With DFT-r2SCAN, we obtain for a Si₂Ge-back-bonded Ge dangling bond near the interface of SiO2 with strain-free Si0.25Ge0.75(001) (0.9 Å into the Si0.25Ge0.75 from interface 1, total charge +1, reaction: Ge-H + H on an anion → bare Ge + H2) (remark: one path at one site in one model; the reactants have a lower arrangement; only H's modes are counted; the same calculation in HSE06 missed its lab check) a ZPE(TS) − ZPE(initial state), H isotope of -0.127 eV, a zero-point energy of the transition state minus that of the reactant state, with deuterium of -0.090 eV, a ZPE(transition state) − ZPE(final state) for hydrogen of 0.018 eV, a ZPE correction to the reverse activation energy (D) of 0.013 eV, a ZPE correction to the reaction energy (H) of -0.145 eV and a zero-point energy correction to the reaction energy, with deuterium of -0.102 eV.
Calculations on the recoil ejection of SiF3 from the surface of Si(111) surface capped with one H per outermost atom and then modified by adding HF at an areal density of 3.5 nm⁻² (kick along the outward normal to the group SiF3 as a whole, which has 1 Si-Si bond to the surface and whose Si lies 0.93 Å below the highest atom, 1.15 nm² cell at 0 K, one trajectory after a recoil of 4.498 eV) with r2SCAN molecular dynamics yield a potential energy gained by the system at time 16.3 fs of 0.65 eV, a potential energy gained by the system at time 35.8 fs of 1.57 eV, a potential energy gained by the system at time 58.3 fs of 2.51 eV, a potential energy gained by the system at time 91.3 fs of 3.66 eV and a potential energy gained by the system at time 151.3 fs of 3.73 eV.
Calculations on gaseous Sb(SiMe3)2 (name: bis(trimethylsilyl)antimony) with binary-encounter-Bethe (BEB) theory on Hartree-Fock orbitals with an ωB97M-V threshold (remark: not checked against measurements) yield a total electron impact ionisation cross-section at 50 eV of 28.6 Å², a total electron impact ionisation cross-section at 70 eV of 29.3 Å², a total electron impact ionisation cross-section at 100 eV of 27.6 Å², a total electron impact ionisation cross-section at 200 eV of 21.0 Å², a total electron impact ionisation cross-section at 500 eV of 11.9 Å² and a total electron impact ionisation cross-section at 1000 eV of 7.09 Å².
With PBEsol on r2SCAN geometries, we obtain for silver impurity atoms dissolved in TiSi2 (titanium disilicide) (space group Fddd) (rich limits set by the pure elements or spontaneous vacancies, ignoring other compounds) (remark: the same calculation in r2SCAN missed its lab check) an activation energy for Si-vacancy-mediated diffusion at equilibrium under Ti-rich conditions, referenced to the most stable site of 2.41 eV and a Si-rich equilibrium activation enthalpy of diffusion via V_Si, with its most stable site as the zero of energy of 4.45 eV.
With scalar-relativistic Hartree-Fock, we obtain for an isolated pair of neutral Si and Pd atoms (lowest electronic state found, relative to the separate atoms) (remark: not checked against measurements) a two-body interaction energy at 1.8 Å separation of 0.728 eV and a two-body interaction energy at 2 Å separation of -0.575 eV.
Calculations on CH3CH2CH2 on Co/Si-terminated CoSi(100) with rev-vdW-DF2 yield a net Bader charge of the adsorbate of -0.58 e, an adsorption-induced work function change at a coverage of one adsorbate per 1.17 nm² of -0.53 eV and a highest harmonic wavenumber of the adsorbate of 3022 cm-1.
Calculations on the reaction B(CH3)3(g) → B(CH3)2* + CH3* (dissociative adsorption) at the two atoms of one dimer (bare Ge and bare Ge) on H/Ge(001)-(2×1), H-covered everywhere but the reaction site (2.56 nm² cell) with HSE06-D3(BJ)//r2SCAN+rVV10 with a ωB97M-V cluster correction (remark: r2SCAN+rVV10 missed its lab check on barriers) yield an activation energy from the adsorbed state of 0.51 eV, an ETS − E(separated reactants) of 0.01 eV, a reverse reaction barrier of 1.48 eV and an Ea,overall (largest energy increase from any state to a later one) of 0.51 eV.
Calculations on the reaction Ni(EtCp)* + O* → Ni(cyclo[C(CHCH3)CHCHCHCH])* + OH* on Ni(111) with RPBE//rev-vdW-DF2 (remark: this method puts whole depositions too far uphill) yield a reaction energy with each species adsorbed separately of 1.10 eV.
Calculations on a shorted capacitor of tetragonal (P4mm) PbTiO3 (001) between SrO-ended SrRuO3(001) electrodes (21 cation planes thick, ending in TiO2, cubic perovskite SrRuO3 strained to fit the film, abrupt single-domain model) with PBEsol with a finer k-mesh on r2SCAN+rVV10 geometries (remark: the same calculation in r2SCAN+rVV10 missed its lab check; sensitive to spin; carriers spilled into the film in r2SCAN+rVV10, so barriers and fields reflect a pinned band edge, not the interface; includes any change in the interface's bonding) yield a change in the interfacial barrier EC − EF on ferroelectric switching (P away from minus toward the electrode) of 1.38 eV.
Calculations on a Si atom (bonded to 3 O at 1.55 to 1.65 Å and 1 N at 1.78 Å; 1.1 Å into the amorphous SiO2 from the interface at the N face (000-1) of Al0.25Ga0.75N) in a stack of Al0.25Ga0.75N capped with SiO2 on its polar surfaces with DFT-HSE06 (remark: one small model of the interface) yield an IAO atomic charge of silicon in the electronic ground state of 1.72 e.
With optB88-vdW//rev-vdW-DF2, we obtain for the reaction Ir(cyclo[C(CH2)CHCHCHCH])(cod)* → Ir(cod)* + cyclo[C(CH2)CHCHCHCH]* on Ir(211) (cod: 1,5-cyclooctadiene) (remark: the same calculation in rev-vdW-DF2 missed its lab check) an activation energy from the adsorbed reactant of 0.36 eV.
Calculations on the reaction H2O(g) → O(surface) + H2(g) on initially bare W(110), after adsorbing 1.2 O per nm² (0.85 nm² cell) with r2SCAN+rVV10 (remark: this method missed its lab check) yield a mean ΔE_rxn from zero up to this coverage of -2.01 eV.
Calculations on a Cl atom (in Cl3Hf; bonded to Hf, and to Mo of the surface) of reacted HfCl4 (split into Cl3Hf (on Mo and O) and Cl (on Mo)) on Mo(110) with one threefold-site O atom per two top-layer Mo atoms (2×1 periodicity) (coverage 0.89 per nm²) with r2SCAN ΔSCF on r2SCAN+rVV10 geometries (remark: its lab check passed, but had no case like this; other products may be lower) yield a Cl 2p3/2 core-level binding energy relative to EF (calibrated against one experimental peak) of 199.05 eV.
Calculations on the reaction Hf(hfac)* + F* + Hhfac(g) → Hf(hfac)2* + HF(g) at a top Hf atom (originally bonded to 5 F and 1 O) on amorphous HfO2 with 6.7 F/nm² (1.19 nm² cell) with r2SCAN+rVV10 (remark: not checked against measurements; a state may be metastable; crowded by its periodic images; one patch of a glass that a learned potential made; the surface is metastable, as it has a lower form) yield an energy change on ligand uptake of -0.21 eV.
With LAK, we obtain for intermetallic Cu4Al (space group P213) (r2SCAN structure) a product of bulk resistivity and electron mean free path, ρ₀λ, for constant mean free path of 18.6 ×10⁻¹⁶ Ω m².
Calculations on the initial uptake of bis(cyclopentadienyl)ruthenium after the inhibitor butanal (100 Pa; a full layer wherever it stays) on bare Ru(0001) vs. a-SiO2 (4.1 OH/nm²) (precursor at 10 Pa) with transition-state theory on optB88-vdW//r2SCAN+rVV10 (no better than guessing on published processes) (remark: r2SCAN+rVV10 missed its lab check on sticking probabilities; first steps on ideal surfaces, not a film's selectivity; one patch of a glass that a learned potential made; the slab has a lower form; this approach missed its lab check on selectivity; uptake on Ru(0001) may be too high) yield a log10 of the Ru(0001)/SiO2 uptake rate ratio at 150 °C of -0.9, a log10 of the Ru(0001)/SiO2 uptake rate ratio at 250 °C of -1.7 and a log10 of the Ru(0001)/SiO2 uptake rate ratio at 350 °C of -2.1.